Simulation summary

Compound; System; Functional; Remark; Result
hydroxylated anatase TiO2(001), with 4.7 terminal OH per nm²; "Br atom (no bond to the surface; accepting 2 H bonds from O) of reacted HBr (split into Br (with no bond to the surface) and H (on O)), coverage 0.78 per nm²"; HSE06 ΔSCF on r2SCAN+rVV10 geometries; "its lab check passed, but had no case like this; the real surface's full reconstruction is left out; other products may be lower"; E_B(Br 3d5/2) (adsorbate-free surface E_vac = 0, calibrated to one experimental line) 72.78 eV
bare Mo(110) slab; "Br atom (in BrSi; bonded to Si) of reacted SiBr4 (split into BrSi (on Mo) and 3 × Br (on Mo)), θ = 0.89 nm⁻²"; r2SCAN ΔSCF on r2SCAN+rVV10 geometries; "its lab check passed, but had no case like this; other products may be lower; a charge-transfer final state, so the main line may lie higher"; Br 3d5/2 binding energy (referenced to the Fermi level, calibrated to one measured line) 68.98 eV
O-precovered Ru(0001) (0.25 ML, hcp sites, 2×2); Br atom (bonded to Ti) of intact adsorbed TiBr4, θ = 0.99 nm⁻²; PBEsol ΔSCF on r2SCAN+rVV10 geometries; "its lab check passed, but had no case like this; partly dissociated, with a bond stretched by over 18%; at best metastable, as a reacted form is lower; a bond of the surface opens"; Br 3d5/2 binding energy (referenced to the Fermi level, calibrated to one measured line) 68.39 eV
CoSi2(111) without adsorbates, its outer trilayer consisting of one Co plane between two Si planes; "Br atom (in Br3Ti; bonded to Ti) of reacted TiBr4 (split into Br3Ti (on Co and Si) and Br (on Co and Si)), θ = 0.91 nm⁻²"; r2SCAN ΔSCF on r2SCAN+rVV10 geometries; "its lab check passed, but had no case like this; other products may be lower"; Br 3d5/2 binding energy (referenced to the Fermi level, calibrated to one measured line) 68.04 eV
p(2×2)-O/Ir(111) (0.25 ML, fcc hollow); "Br atom (bonded to 3 Ir of the surface; Br-surface Ir 2.60 to 2.62 Å) of reacted SiBr4 (split into Br2Si (on Ir and O) and 2 × Br (on Ir)), θ = 0.98 nm⁻²"; RPBE ΔSCF on r2SCAN+rVV10 geometries; "its lab check passed, but had no case like this; other products may be lower"; Br 3d5/2 binding energy (referenced to the Fermi level, calibrated to one measured line) 69.13 eV
hydroxylated monoclinic ZrO2(-111) surface (4.5 bridging OH/nm²); "Br atom (in Br3Zr; bonded to Zr) of the adsorbed product of the step O-H* + ZrBr4 → O-ZrBr3* + HBr, θ = 0.75 nm⁻²"; r2SCAN ΔSCF on r2SCAN+rVV10 geometries; "its lab check passed, but had no case like this; the product may have lower forms"; E_B(Br 3d5/2) (adsorbate-free surface E_vac = 0, calibrated to one experimental line) 73.37 eV
hydroxylated (-111) face of monoclinic-phase HfO2 bearing 2.3 terminal and 2.3 bridging OH groups per square nanometer; "Br atom (bonded to Si, and to Hf of the surface; one of 2 alike) of intact adsorbed SiBr4, θ = 0.76 nm⁻²"; r2SCAN ΔSCF on r2SCAN+rVV10 geometries; "its lab check passed, but had no case like this; partly dissociated, with a bond stretched by over 18%; at best metastable, as a reacted form is lower"; E_B(Br 3d5/2) (adsorbate-free surface E_vac = 0, calibrated to one experimental line) 74.09 eV
bare Co(0001) slab; "Br atom (bonded to Hf, and to Co of the surface; one of 2 alike) of intact adsorbed HfBr4, θ = 1.19 nm⁻²"; r2SCAN ΔSCF on r2SCAN+rVV10 geometries; its lab check passed, but had no case like this; Br 3d5/2 binding energy (referenced to the Fermi level, calibrated to one measured line) 68.98 eV